PW91 gives ScInN2 [No. 123] (remark: doubtful) a reciprocal of the direction-averaged inverse hole effective mass of 0.535 mₑ. optB88-vdW gives WMoSe2Te2 [No. 156] (1.5 GPa) a reciprocal of the direction-averaged inverse hole effective mass of 0.886 mₑ. DFT (PBE) gives K2NaCl3 [No. 139] a reciprocal of the direction-averaged inverse hole effective mass of 1.966 mₑ. DFT-LDA gives Cu2ScGaO4 [No. 164] (remark: doubtful) a reciprocal of the direction-averaged inverse hole effective mass of 1.206 mₑ.